Calculated properties

| Formula | System | Method | Remark | Energy relative to the polar Pca21 film [meV per formula unit] |
|---|---|---|---|---|
| antipolar orthorhombic (Pbca) HfO2 with Y on 6.25% of the cation sites and compensating vacancies on 1.56% of the O sites | clamped to the polar phase's (001) plane at +3% biaxial strain, in its own lowest orientation, one quasi-random Hf30Y2O63 cell | r2SCAN+rVV10 | not checked against measurements | -28.8 |
| antipolar orthorhombic (Pbca) Hf0.5Zr0.5O2 with Al on 12.5% of the cation sites and compensating vacancies on 3.12% of the O sites | clamped to the polar phase's (111) plane at 0% biaxial strain, in its own lowest orientation, one quasi-random Hf14Zr14Al4O62 cell | HSE06 on r2SCAN+rVV10 geometries | not checked against measurements; the polar phase is strongly distorted; a more distorted form of the stress-free polar phase is lower | 9.9 |
| Hf0.5Zr0.5O2, tetragonal, S.G. P42/nmc, N on 3.12% of anion sites, compensating O vacancies on 1.56% of O sites | clamped to the polar phase's (001) plane at 0% biaxial strain, in its own lowest orientation, one quasi-random Hf16Zr16O61N2 cell | r2SCAN | the same calculation in r2SCAN+rVV10 missed its lab check | 36.2 |
| Hf0.5Zr0.5O2 + 3.12 at.% Sr (cation basis), orthorhombic Pbca, antipolar, with 1.56% of O sites empty to balance the dopant charge | clamped to the polar phase's (111) plane at +2% biaxial strain, in its own lowest orientation, one quasi-random Zr16Hf15SrO63 cell | r2SCAN+rVV10 | not checked against measurements | -5.8 |
| HfO2 + 3.12 at.% Mg (cation basis), orthorhombic Pbca, antipolar, with 1.56% of O sites empty to balance the dopant charge | clamped to the polar phase's (001) plane at +2% biaxial strain, in its own lowest orientation, one quasi-random Hf31MgO63 cell | r2SCAN | not checked against measurements | -20.5 |
| antipolar orthorhombic (Pbca) HfO2 with Er on 6.25% of the cation sites and compensating vacancies on 1.56% of the O sites | clamped to the polar phase's (001) plane at -2% biaxial strain, in its own lowest orientation, one quasi-random Hf30Er2O63 cell | LDA | not checked against measurements | -39.4 |
| tin-doped HfO2, monoclinic P21/c polymorph, 6.25% cation-site doping | clamped to the polar phase's (001) plane at -2% biaxial strain, in its own lowest orientation, one quasi-random Hf30Sn2O64 cell | HSE06 on r2SCAN+rVV10 geometries | not checked against measurements | -54.5 |
| polar orthorhombic (Pca21) Hf0.5Zr0.5O2 with Y on 12.5% of the cation sites and compensating vacancies on 3.12% of the O sites | clamped to the polar phase's (001) plane at 0% biaxial strain, in its own lowest orientation, one quasi-random Hf14Zr14Y4O62 cell | HSE06 on r2SCAN+rVV10 geometries | not checked against measurements | 0.0 |
| HfO2 + 6.25 at.% La (cation basis), orthorhombic Pbca, antipolar, with 1.56% of O sites empty to balance the dopant charge | clamped to the polar phase's (001) plane at -1% biaxial strain, in its own lowest orientation, one quasi-random Hf30La2O63 cell | PBEsol | not checked against measurements | -13.9 |
| Hf0.5Zr0.5O2 + 6.25 at.% Ca (cation basis), orthorhombic Pbca, antipolar, with 3.12% of O sites empty to balance the dopant charge | clamped to the polar phase's (111) plane at -2% biaxial strain, in its own lowest orientation, one quasi-random Hf15Zr15Ca2O62 cell | LDA | not checked against measurements | -20.2 |
| La-doped monoclinic ZrO2 (P21/c) with La on 6.25% of cation sites and charge-compensating vacancies on 1.56% of O sites | clamped to the polar phase's (001) plane at +1% biaxial strain, in its own lowest orientation, one quasi-random Zr30La2O63 cell | PBEsol | not checked against measurements | -26.9 |
| Mg-doped monoclinic Hf0.5Zr0.5O2 (P21/c) with Mg on 6.25% of cation sites and charge-compensating vacancies on 3.12% of O sites | clamped to the polar phase's (001) plane at +2% biaxial strain, in its own lowest orientation, one quasi-random Hf15Zr15Mg2O62 cell | HSE06 on r2SCAN+rVV10 geometries | not checked against measurements | -94.7 |